| compound | space group | system | functional | remark | result |
|---|---|---|---|---|---|
| dimerized Si(100) (2×1) fully covered by OH/H pairs, one per dimer, with the OH groups in line along one side of the row | - | C atom (in a molecule with no bond to the surface; bonded to 3 C) of intact adsorbed benzaldehyde, surface coverage 0.85 nm⁻² | r2SCAN ΔSCF on r2SCAN+rVV10 geometries | its lab check passed, but had no case like this; the surface is metastable, as it has a lower form; at best metastable, as a reacted form is lower; less sure, as electrons probably drifted into a level that the hole pulls down | binding energy E$_{b}$ of the carbon 1s level with respect to the vacuum level of the surface without adsorbates (calibrated to one measured line) 290.23 eV |
| amorphous In-Ga-Zn oxide (In:Ga:Zn = 1:4:1) | - | O atom (bonded to 1 In and 2 Ga; 3.38 Å from the defect) at an O vacancy (charge 0; the missing O was bonded to 3 In and 1 Ga; nearest metals Ga at 1.6 Å, In at 1.8 Å, In at 2.6 Å, In at 2.7 Å and Ga at 3.2 Å) | r2SCAN | such values missed their lab check; a learned potential made the glass | ¹⁷O quadrupole coupling constant (C_Q) 6.43 MHz; quadrupole asymmetry parameter η 0.50 |
| zinc-blende InP | - | missing P atom adjacent to a Sn substitutional on In, lowest-energy configuration for each charge state | HSE06 | - | P$_{min}$ (q = 0), lowest principal value of the elastic dipole tensor P$_{ij}$ (P > 0 for expansion) -13.2 eV; P$_{2}$ (q = 0), elastic dipole tensor eigenvalue with P$_{1}$ ≤ P$_{2}$ ≤ P$_{3}$ (positive for expansion) -5.8 eV; largest eigenvalue of the defect force-dipole tensor at charge 0 (positive when the defect expands the lattice) 1.7 eV |
| the gas-phase dissociative electron attachment e⁻ + MnCp(CO)(N2) → Mn(CO)(N2)⁻ + Cp | - | - | B2GP-PLYP-D3(BJ)//ωB97X-D3(BJ) | not checked against measurements; a ground state's spin is unsure; spin-contaminated | 0 K thermochemical threshold energy 3.36 eV |
| bare Mo(110) slab | - | C atom (bonded to H and 2 C, and to 2 Mo of the surface) of intact adsorbed 2,2,6,6-tetramethyl-3,5-heptanedione (enol), surface coverage 0.65 nm⁻² | PBEsol ΔSCF on r2SCAN+rVV10 geometries | its lab check passed, but had no case like this | C 1s BE (vs. E$_{F}$, one-point calibration to experiment) 284.42 eV |
| clean, 2×1-reconstructed (001) face of germanium | - | band of the twist of SiH2 bonded to C and Ge (mixed with the rock of CH3 bonded to Si; one mode per cell) at the reacting site after the step SiH3CH3(g) → SiH2CH3* + H* (at the two atoms of one dimer (bare Ge and bare Ge)), 2.6 nm² surface cell | r2SCAN+rVV10 | the product may have lower forms | vibrational frequency in the harmonic approximation 599 cm-1; harmonic wavenumber ν̃ of the deuterated analogue (D instead of H) 429 cm-1 |
| wurtzite Zn0.67Mg0.33O with Ge on 4.17% of the cation sites and compensating vacancies on 4.17% of the cation sites | - | stress-free, one quasi-random Zn28Mg16Ge2O48 cell | r2SCAN+rVV10 | not checked against measurements | kt2 (electromechanical coupling) 17.7 % |
| reaction Rh(CH2CHCH2)(CO)* → Rh(CH2CHCH2)* + CO* on Si-terminated MnP-type RhSi(011) (axes b < a < c) precovered with 6.3 Cl per nm² | - | supercell area of 1.58 nm² | rev-vdW-DF2 | this method missed its lab check on clean surfaces' barriers; the barrier may be far too high, as the path may not begin at the reactant's lowest pose; it binds differently on the clean surface; the clean surface's value is doubtful | transition-state energy relative to that on the clean surface, both referenced to the gas phase 0.03 eV |
| SnS-type monolayer of SnSiSe$_{2}$ (Si and Se above, Sn and Se below) | - | P1 structure, lowest found in a 2×2 supercell, polar-phase lattice parameters | r2SCAN+rVV10 | not checked against measurements; only roughly relaxed, and may have returned to the polar or another known form | size of the electrostatic potential jump across it 0.58 V; distance between the top and bottom atomic planes 3.45 Å |
| H-passivated AlN(000$\bar{1}$), except at the reaction site | - | reaction C2H5* → C2H5(g) (desorption of a radical) at a surface N atom, fractional H surface coverage 0.75, N-H at a neighbouring site, slab supercell with 1.00 nm² surface area per side | r2SCAN+rVV10 | not checked against measurements | E$_{des}$ 3.49 eV |
| clean (111) surface of Cu | - | reaction H2O → OH* + H* (dissociative adsorption), 0.88 nm² supercell | r2SCAN+rVV10 | - | zero-point vibrational contribution to the activation energy out of the adsorbed precursor state -0.22 eV; zero-point vibrational contribution to the energy of the activated complex, relative to the separated reactants -0.16 eV; ZPE contribution to the adsorption energy of the precursor state before reaction 0.07 eV; ZPE contribution to the overall reaction energy, from the separated reactants to the product -0.05 eV |
| SiCl$_{2}$(ad) → SiCl(ad) + Cl(ad) on Co/Si-terminated CoSi(100) precovered with 10.2 × 10¹⁴ O atoms/cm² | - | supercell area of 1.17 nm² | rev-vdW-DF2 | this method missed its lab check on clean surfaces' barriers; the saddle has no imaginary mode on a rigid slab; the surface itself rearranges; counts from the reactant's rearranged layer; may include a further rebuilding of the surface; any barrier to entering the layer is left out | apparent activation barrier, referenced to the gas-phase reactant -2.31 eV |
| AlCV$_{2}$ | P6$_{3}$/mmc, hexagonal | Cr in an interstitial position | PBEsol on r2SCAN geometries | not checked against measurements | E$_{sol}$(Cr) vs. bulk Cr 4.06 eV |
| free-standing (111) slab of polar orthorhombic (Pca21) Hf$_{0.5}$Zr$_{0.5}$O$_{2}$ with 10 cation layers | - | polar c axis, layer-by-layer Hf/Zr ordering, coverage of 4 H$_{2}$O on each face with 1 H⁺ relocated from the positive to the negative face, both per 45 Å² | r2SCAN+rVV10 | not checked against measurements | effective CN in cation plane 1, counted from the surface toward which the polarization points 6.9; effective CN in cation plane 2, counted from the surface toward which the polarization points 6.8; effective CN in cation plane 3, counted from the surface toward which the polarization points 6.8; effective CN in cation plane 4, counted from the surface toward which the polarization points 6.8; effective CN in cation plane 5, counted from the surface toward which the polarization points 6.8; effective CN in cation plane 6, counted from the surface toward which the polarization points 6.8 |
| reaction RhCp(CO)2* → Rh(cyclo[CCHCHCHCH])(CO)2* + H* on Rh(100) | - | - | harmonic transition-state theory on r2SCAN+rVV10//rev-vdW-DF2 | the same calculation in rev-vdW-DF2 missed its lab check on barriers | log₁₀ of the surface reaction probability per collision from the gas phase at 300 °C 0.0 |
| diamond (C) | - | H in an interstitial position adjacent to Be on a lattice site, charge 0, spin 1/2, about Cs symmetry, nucleus: C with 3 C at 1.50 to 1.52 Å and 1 Be at 1.58 Å, 2.74 Å from the atom with the most spin, mean of 2 alike | PBEsol on HSE06 geometries | probably depends on the cell's size | ¹³C isotropic hyperfine parameter a$_{iso}$ 3.33 MHz; axial component b of the carbon-13 hyperfine tensor (A∥ = a + 2b) 5.38 MHz; Voronoi spin population of the atom 0.039 electrons |
| OH-terminated monoclinic HfO$_{2}$(001) (7.6 bridging OH nm⁻²) | - | band of the O-H stretch of weakly hydrogen-bonded OH bonded to two Hf (one mode per cell) at the reacting site after the step O-H* + MoO2Cl2 → O-MoO2Cl* + HCl, 1.1 nm² surface cell | r2SCAN+rVV10 | such values missed their lab check in r2SCAN+rVV10; the product may have lower forms; rough for a hydrogen-bonded group | ν$_{anh}$ (Morse estimate) 3535 cm-1 |
| rutile-structured TiO$_{2}$ with In-for-Ti and F-for-O substitutions (1 and 1, respectively, per 16-f.u. supercell) | - | lowest-energy ordering found, stress-free Cm structure, ideal rutile setting with a ≤ b, clamped single-domain response at 0 K | PBEsol | the same calculation in r2SCAN+rVV10 missed its lab check; a very soft mode makes the permittivity uncertain along one axis; functionals disagree on how polar it is; the cell is polar, so this may be a frozen ferroelectric's response; undoped rutile TiO2 comes out much too soft | lowest principal static dielectric constant 123; intermediate principal static dielectric constant 436; max. principal static k-value 1150 |
| α-cristobalite SiO2(101) with 4.9 single silanols per nm² | - | Si atom (in C3H9O2Si; bonded to 2 O and C, and to O of the surface) of the adsorbed product of the step O-H* + SiMe(OMe)3 → O-SiMe(OMe)2* + MeOH, coverage 0.61 per nm² | r2SCAN on r2SCAN+rVV10 geometries | the product may have lower forms | Si Bader charge (ground state) 3.10 e; final-state Bader charge of Si, including the core-hole charge 3.00 e; adsorbate Bader electron gain in the core-hole state (overstates charge transfer) 0.22 |
| gaseous SiH(NMe2)3 | - | name: tris(dimethylamino)silane (3DMAS) | G0W0@ωB97X-D3(BJ)//ωB97X-D3(BJ) | not checked against measurements | vertical ionization energy from occupied level 14 (counted from the HOMO, degenerate levels as one) 20.1 eV; vertical ionization energy from occupied level 15 (counted from the HOMO, degenerate levels as one) 21.1 eV; vertical ionization energy from occupied level 16 (counted from the HOMO, degenerate levels as one) 22.8 eV; vertical ionization energy from occupied level 17 (counted from the HOMO, degenerate levels as one) 27.3 eV; vertical ionization energy from occupied level 18 (counted from the HOMO, degenerate levels as one) 27.9 eV |
| 4H-CSi | P6$_{3}$mc, hexagonal | Ru substitutional on Si, 4H polytype, charge +1, spin 1/2, on the hexagonal site of Si, about C1 symmetry, nucleus: Si with 4 C at 1.88 to 1.91 Å, 3.11 Å from the atom with the most spin | HSE06 | sensitive to the k-mesh; the isotropic part lacks core polarization | isotropic hyperfine constant a(²⁹Si) -24.4 MHz; axial component b of the ²⁹Si hyperfine tensor (A∥ = a + 2b) -4.26 MHz |
| Si$_{0.5}$Ge$_{0.5}$(100)-2×1 with one F saturating the dangling bond of each dimer atom | - | etch step (*Ge)(*Si)GeF2 + HF(g) → (*Si)GeF3 + *GeH (HF breaking the Ge-Ge back bond; once the site has reacted with 1 F2), at the Ge whose 2.43 Å bond ruptures, initially bound to F at 1.72 and 1.78 Å, Si at 2.40 Å and Ge at 2.43 Å, lateral cell area 1.22 nm² | r2SCAN+rVV10 | this method missed its lab check on barriers; one random arrangement of the alloy | reaction barrier measured from the adsorbed initial state 1.96 eV; E(TS) − E(separated reactants) 1.39 eV; activation energy of the reverse reaction 1.41 eV |
| stibnite S$_{3}$Sb$_{2}$ | - | Sr substitutional on Sb, at the 4c position, 6 × S at ⟨d⟩ = 2.84 Å | HSE06 | not checked against measurements | highest stable charge state 1 e; lowest stable defect charge state -1 e |
| ligand swap between Cu(iPr-amd) and Al(C$_{2}$H$_{5}$)$_{3}$ in the gas phase, giving Cu(C$_{2}$H$_{5}$) + Al(iPr-amd)(C$_{2}$H$_{5}$)$_{2}$ | - | iPr-amd: N,N'-diisopropylacetamidinate | PBE0-D3(BJ)//ωB97X-D3(BJ) | not checked against measurements | enthalpy of reaction at 298 K -136.7 kJ/mol |